DFT results

## YZrCo2 (space group P4/mmm), Ca substituting for Y, 1 in 8
r2SCAN meta-GGA results
N(E) within ~0.4 eV of E_F: 0.471 states/eV per atom
electron spin polarization in an energy window around E_F: 30.36 %
total magnetic moment per cell: 9.983 μ_B
largest single-site spin moment (m_max): 1.358 μ_B

## Ca2Pt3AuGe4 (space group P-4m2)
DFT-LDA results
N(E) within ~0.4 eV of E_F: 0.432 states/eV per atom

## CaAg8Zn4 (space group C2/m)
r2SCAN meta-GGA results
N(E) within ~0.4 eV of E_F: 0.327 states/eV per atom

## CaAuZn2Ga (space group Fmm2)
r2SCAN+SOC results
N(E) within ~0.4 eV of E_F: 0.425 states/eV per atom

## CaPdIn4 (space group P2_1/m), neutral palladium vacancy (V_Pd), calculated in a cell of 24 atoms
r2SCAN meta-GGA results
N(E) within ~0.4 eV of E_F: 0.371 states/eV per atom

## V6IrNi (space group Pm-3), ruthenium replacing iridium (Ru_Ir), 1 out of 4
GAM results
N(E) within ~0.4 eV of E_F: 1.073 states/eV per atom

## BaSrAl4 (space group F-43m), neutral Ba vacancy, 24-atom cell
DFT-LDA results
N(E) within ~0.4 eV of E_F: 0.554 states/eV per atom

## Ti3Mo3PtAl (space group R3), cadmium replacing aluminum (Cd_Al), 1 out of 4
r2SCAN+SOC results
N(E) within ~0.4 eV of E_F: 0.846 states/eV per atom

## TiHf4NbC6 (space group P3m1), neutral interstitial carbon (C_i), calculated in a cell of 48 atoms
WC results
N(E) within ~0.4 eV of E_F: 0.219 states/eV per atom

## ScHfTe4 (space group P2/m), Zr substituting for Hf, 1 in 4
rVV10 results
N(E) within ~0.4 eV of E_F: 0.428 states/eV per atom

## LaIrAl6 (space group P4/mmm), zirconium replacing lanthanum (Zr_La), 1 out of 4
PBEsol+SOC results
N(E) within ~0.4 eV of E_F: 0.345 states/eV per atom

## Rb5Hg19 (space group I4/m), neutral Hg interstitial, 24-atom cell
v2-sregTM results
N(E) within ~0.4 eV of E_F: 0.389 states/eV per atom

## Y5Ge3 (space group P6_3/mcm), scandium replacing germanium (Sc_Ge), Sc doping level: 8.33%
HISS results
N(E) within ~0.4 eV of E_F: 0.496 states/eV per atom

## Cu3FeS4 (space group I-42m), gallium replacing iron (Ga_Fe), 1 out of 4
r2SCAN meta-GGA results
N(E) within ~0.4 eV of E_F: 0.578 states/eV per atom
electron spin polarization in an energy window around E_F: 31.45 %
total magnetic moment per cell: 7.514 μ_B
largest single-site spin moment (m_max): 3.329 μ_B

## Ca2MgPt4Al3 (space group P-4m2), Li substituting for Mg, 1 in 4
r2SCAN meta-GGA results
N(E) within ~0.4 eV of E_F: 0.391 states/eV per atom

## A15-type V3Ge, tin replacing germanium (Sn_Ge), 1 out of 8
BEEF-vdW results
N(E) within ~0.4 eV of E_F: 1.290 states/eV per atom

## ordered Zr0.2Ti0.8Se2 (space group P-3m1), neutral interstitial selenium (Se_i), calculated in a cell of 45 atoms
r2SCAN+D3(BJ) results
N(E) within ~0.4 eV of E_F: 0.284 states/eV per atom

## L12 ScIr3, neutral iridium vacancy (V_Ir), calculated in a cell of 32 atoms
r2SCAN meta-GGA results
N(E) within ~0.4 eV of E_F: 0.850 states/eV per atom

## BaCa2LaNi (space group P4/mmm), neutral La-on-Ba antisite, 30-atom cell
vdW-DF2 results
N(E) within ~0.4 eV of E_F: 1.120 states/eV per atom

## fluorite-type PtSn2 (space group Fm-3m), zinc replacing platinum (Zn_Pt), 1 out of 8
r2SCAN meta-GGA results
remark: doubtful
N(E) within ~0.4 eV of E_F: 0.360 states/eV per atom

## β-Nb2C, zirconium replacing niobium (Zr_Nb), 1 out of 18
r2SCAN+rVV10 results
N(E) within ~0.4 eV of E_F: 0.486 states/eV per atom

## RuPdAs (space group F-43m), P substituting for As, 1 in 16
HISS results
N(E) within ~0.4 eV of E_F: 0.321 states/eV per atom

## Ti2MoAlC2 (space group P63mc)
HSE06 hybrid DFT results
N(E) within ~0.4 eV of E_F: 0.268 states/eV per atom

## Hf3ZrTi2N6 (space group P1)
DFT (PBEsol) results
N(E) within ~0.4 eV of E_F: 0.362 states/eV per atom

## IrPd3Ni4Si8 (space group Cm), neutral interstitial palladium (Pd_i), calculated in a cell of 32 atoms
optPBE-vdW results
N(E) within ~0.4 eV of E_F: 0.291 states/eV per atom

## TaSn2SSe5 (space group P3m1), neutral sulfur antisite on the selenium site (S_Se) (site 5 of 5), calculated in a cell of 36 atoms
HISS results
N(E) within ~0.4 eV of E_F: 0.195 states/eV per atom

## Hf6CoGa2 (space group P-62m), molybdenum replacing hafnium (Mo_Hf) (13-fold site), Mo doping level: 16.7%
DFT (PBEsol) results
N(E) within ~0.4 eV of E_F: 0.936 states/eV per atom

## MnFe6Ge6 (space group P6/mmm), gallium replacing germanium (Ga_Ge) (site 1 of 3), Ga doping level: 5.56%
r2SCAN meta-GGA results
N(E) within ~0.4 eV of E_F: 0.430 states/eV per atom
electron spin polarization in an energy window around E_F: -20.98 %
total magnetic moment per cell: 50.64 μ_B
largest single-site spin moment (m_max): 4.018 μ_B

## Mg4IrPtSi2 (space group P-6m2), neutral Si vacancy (next to 3 Pt), 32-atom cell
vdW-DF2 results
N(E) within ~0.4 eV of E_F: 0.274 states/eV per atom

## BiInNi2O6 (space group R3), lead replacing bismuth (Pb_Bi), 1 out of 4
HISS results
N(E) within ~0.4 eV of E_F: 0.067 states/eV per atom
electron spin polarization in an energy window around E_F: 100 %
total magnetic moment per cell: 15 μ_B
largest single-site spin moment (m_max): 1.768 μ_B

## Cs2KTiF6 (space group Fm-3m), neutral F vacancy, 30-atom cell
r2SCAN meta-GGA results
N(E) within ~0.4 eV of E_F: 0.249 states/eV per atom
electron spin polarization in an energy window around E_F: 99.82 %
total magnetic moment per cell: 3.998 μ_B
largest single-site spin moment (m_max): 1.165 μ_B

## La2Ni2AsP (space group P-6m2)
vdW-DF-cx results
N(E) within ~0.4 eV of E_F: 0.548 states/eV per atom